SevenNet-l3i5 (machine-learned potential) run on LaO3Sc [No. 156] finished: c11 = 162.5 GPa, c12 = 129.5 GPa, c13 = 56.50 GPa, c33 = 100.4 GPa, c44 = 48.14 GPa
PBE0@PBE run on S2W, ultrathin sheet, constrained to the WSe2 lattice finished: computed minimum vertical band gap = 2.395 eV